Sr₄Zn₂SiSb₃ (space group #8)
functional: DFT (PBEsol)
density ρ: 4.89 g/cm^3
D(EF): 0.45 per eV per atom

ScNiRu (space group #74)
functional: DFT (r2SCAN)
density ρ: 7.66 g/cm^3
energy relative to the most stable decomposition products: 0 meV atom⁻¹
atomization energy per atom: 5.44 eV/atom
D(EF): 0.81 per eV per atom

As₂O₃ (space group #33)
functional: DFT (r2SCAN)
density ρ: 3.88 g/cm^3
energy relative to the most stable decomposition products: 27 meV atom⁻¹
atomization energy per atom: 4.09 eV/atom
measured: As2O3 (phase not stated): density = 3860 kg/m³ (293 K), cohesive energy = 4.16 eV per atom (heats of formation)

CsBa₂PtAg₅ (space group #187)
functional: DFT (r2SCAN)
density ρ: 6.85 g/cm^3
atomization energy per atom: 3.00 eV/atom
D(EF): 0.32 per eV per atom

RhSnTe₂ (space group #166)
functional: DFT (r2SCAN)
density ρ: 7.94 g/cm^3
atomization energy per atom: 3.50 eV/atom
D(EF): 0.697 per eV per atom

KBaAs (space group #216)
functional: r2SCAN+rVV10
density ρ: 3.58 g/cm^3
energy relative to the most stable decomposition products: 44 meV atom⁻¹
atomization energy per atom: 3.04 eV/atom

CaZn₂N₂ (space group #164)
functional: DFT (r2SCAN)
density ρ: 5.39 g/cm^3
energy relative to the most stable decomposition products: -96 meV atom⁻¹
atomization energy per atom: 3.47 eV/atom

NpWO₆ (space group #2)
functional: DFT (r2SCAN)
density ρ: 7.06 g/cm^3
energy relative to the most stable decomposition products: 33 meV atom⁻¹
atomization energy per atom: 6.28 eV/atom

orthorhombic NiGe (space group #62)
functional: DFT (r2SCAN)
density ρ: 8.21 g/cm^3
atomization energy per atom: 4.53 eV/atom
D(EF): 0.284 per eV per atom

CaLa₂Ir₃Sn₃ (space group #38)
functional: DFT (PBE)
density ρ: 10.07 g/cm^3
atomization energy per atom: 5.37 eV/atom
D(EF): 0.47 per eV per atom

Np₂SbAs (space group #166)
functional: DFT (r2SCAN)
density ρ: 9.55 g/cm^3
energy relative to the most stable decomposition products: -64 meV atom⁻¹
atomization energy per atom: 4.78 eV/atom
D(EF): 0.13 per eV per atom

Li₇BiO₂ (space group #227)
functional: DFT (r2SCAN)
density ρ: 3.94 g/cm^3
energy relative to the most stable decomposition products: 155 meV atom⁻¹
atomization energy per atom: 3.19 eV/atom

NaZnAsO₄ (space group #173)
functional: r2SCAN+rVV10
density ρ: 3.97 g/cm^3
energy relative to the most stable decomposition products: 15 meV atom⁻¹
atomization energy per atom: 4.19 eV/atom

NiIn₂ (space group #166)
functional: DFT (r2SCAN)
density ρ: 8.31 g/cm^3
energy relative to the most stable decomposition products: 39 meV atom⁻¹
atomization energy per atom: 3.31 eV/atom
D(EF): 0.32 per eV per atom

Pt2Ag7 (space group P-3m1)
functional: r2SCAN+rVV10
density ρ: 12.95 g/cm^3
energy relative to the most stable decomposition products: 5 meV atom⁻¹
atomization energy per atom: 3.86 eV/atom
D(EF): 0.31 per eV per atom

Ba₂Pd₂Zn (space group #15)
functional: DFT (r2SCAN)
density ρ: 6.95 g/cm^3
energy relative to the most stable decomposition products: 31 meV atom⁻¹
atomization energy per atom: 3.28 eV/atom
D(EF): 0.61 per eV per atom